Calculated properties

When the etch step (*O)3Si(OH) + HF(g) + HF(g) → (*O)2SiF(OH) + *OH + HF(g) (HF breaking the Si-O back bond, with a second HF as the proton's relay) on a-SiO2 with 4.1 OH/nm² (initial d(Si–O) = 1.59, 1.61, 1.64, 1.65 Å at one Si site, 1.45 nm² supercell) is calculated with HSE06-D3(BJ)//r2SCAN+rVV10 (remark: r2SCAN+rVV10 missed its lab check on barriers; one patch of a glass that a learned potential made; one site of one small amorphous model; the saddle covers only part of the step; the surface is metastable, as it has a lower form), the ΔE‡ relative to the adsorbed state is 1.25 eV, the transition-state energy relative to the separated reactants is 0.03 eV and the energy barrier of the back reaction from the adsorbed products is 0.38 eV.

We ran transition-state theory on optB88-vdW//r2SCAN+rVV10 on the reaction SiMe3(NMe2) → C5H14NSi* + H* (by C-H scission; SiMe3(NMe2) = (dimethylamino)trimethylsilane) on bare C54-TiSi2(001) slab (supercell area 1.57 nm², p_gas = 10 Pa) (remark: r2SCAN+rVV10 missed its lab check on sticking probabilities; other bonds change too; the slab has a lower form) and found that its lg(k_rev/s⁻¹), T = 250 °C is 11.2.

We ran HSE06 on r2SCAN+rVV10 geometries on layered hexagonal GaN alloyed with Y (16.7% of the cation sublattice), flat layers imposed (epitaxially strained to the (0001) plane of the wurtzite phase at +2% biaxial strain, single Ga40Y8N48 SQS) (remark: not checked against measurements) and found that its E_VBM − E_VBM(wurtzite film), aligned at the anions is 0.45 eV and its anion-aligned CBM shift from the wurtzite film is 0.16 eV.

When the gas-phase oxidative addition of HCl to Co(CO)3 to form CoHCl(CO)3 is calculated with PBE0-D3(BJ)//ωB97X-D3(BJ) (remark: the same calculation in ωB97M-V missed its lab check on activation energies), the ΔH‡ (298 K, doublet path, vs. separated reactants) is -9.9 kJ mol⁻¹.

We ran ωB97M-V without VV10//ωB97X-D3(BJ) on gaseous MoCl3(OiPr) (name: trichloro(isopropoxo)molybdenum) (remark: not checked against measurements) and found that its rotationally averaged electronic polarisability in the static limit is 19.1 Å³.

We ran RPBE//rev-vdW-DF2 on a SiCl3F surface species on tetragonal MoSi2(110) with Mo and Si in the outermost layer (remark: the same calculation in rev-vdW-DF2 missed its lab check) and found that its adsorption energy E_ads (negative = bound) is -0.39 eV and its reaction energy of formation from gaseous HF, SiH4, HCl and H2 is -3.60 eV.

When 1-methoxy-2-methyl-2-propanol adsorbed on hydroxylated α-Al2O3(0001), with 15.3 bridging OH per nm² (not dissociated, surface concentration 0.73E14 cm-2) is calculated with RPBE-D3//r2SCAN+rVV10 (remark: not checked against measurements), the adsorption energy (negative if bound) is -0.99 eV.

When a surface Mo atom (bonded to 2 O and 10 Mo, and to C of the adsorbate; 1.0 Å below the adsorbate-free surface's top heavy atom) beside intact adsorbed tricarbonyl(1,3-cyclohexadiene)ruthenium on Mo(110), with half a layer of O in threefold hollows (2×1) (coverage 0.89 per nm²) is calculated with RPBE ΔSCF on r2SCAN+rVV10 geometries (remark: its lab check passed, but had no case like this; at best metastable, as a reacted form is lower), the Fermi-referenced Mo 3d5/2 XPS binding energy calibrated to a single measured peak is 228.19 eV and the Mo 3d5/2 binding energy shift relative to the substrate peak is 0.29 eV.